1. In-Ga-Zn oxide (amorphous, 2:3:1 metal atomic ratio), 11 O atoms (those within 4 Å of the defect) at an O vacancy (charge 0; the missing O was bonded to 2 Ga and 1 Zn; nearest metals Ga at 1.6 Å, Ga at 1.7 Å, Zn at 2.7 Å, Ga at 3.4 Å and Zn at 3.5 Å): DFT-r2SCAN (remark: not checked against measurements; a learned potential made the glass) mean O 1s binding energy shift in the initial-state approximation, relative to the same atoms without the defect -0.06 eV
2. In-Ga-Zn oxide (amorphous, 1:1:2 metal atomic ratio), 12 O atoms (those within 4 Å of the defect) at an O vacancy holding one H (charge +1; as H on metal; the missing O was bonded to 2 Ga and 1 Zn; nearest metals Ga at 1.7 Å, Zn at 2.1 Å, Ga at 2.4 Å, Zn at 3.5 Å and Zn at 3.6 Å): DFT-r2SCAN (remark: not checked against measurements; a learned potential made the glass; without the cell's charged background, about 0.2 eV higher per unit of positive charge) mean O 1s binding energy shift in the initial-state approximation, relative to the same atoms without the defect 0.23 eV